| compound | space group | case | functional | remark | result |
|---|---|---|---|---|---|
| FeNbHf$_2$ | P4/mmm | - | r2SCAN | - | spin wave (SW) bandwidth W$_{SW}$ 359 meV |
| In$_2$AuSr | Cmcm | recoil-free γ-ray resonance absorption by gold-197 | r2SCAN | - | QS(Au) -0.71 mm/s; EFG V$_{zz}$ (Au) -6.65 ×10²¹ V/m²; Au quadrupolar asymmetry parameter η$_Q$ 0.11 |
| Co$_3$K$_6$Cl$_{14}$ | P1 | - | r2SCAN+U+rVV10 | - | average Bader charge of K 0.86 e; average Bader charge of Co 1.36 e; average Bader charge of Cl -0.66 e |
| calcite-type InBO$_3$ | - | B self-interstitial | HSE06 | further charges may be stable | (+/3+) defect level above the top of the valence band 2.58 eV; (+/3+) defect level below the bottom of the conduction band 2.12 eV |